## GaB3As4 (space group I-42m)
r2SCAN+rVV10 results
density: 5.35 g/cm³
energy above competing phases: 135 meV/atom
cohesive energy: 4.34 eV/atom

## Ta3SbSe6 (space group P6322)
r2SCAN+rVV10, with faces that a learned potential relaxed and DFT didn't results
formation energy of a 5 nm particle, from slabs that a learned potential relaxed and DFT didn't: -0.642 eV per atom